{"formula": "Mg2AlGa3O8", "sg": "R-3m", "xc": "PBEsol", "average electronic part of the relative permittivity": 3.586, "zero-frequency electronic refractive index (directional average)": 1.893, "birefringence Δn (n_e − n_o)": -0.029}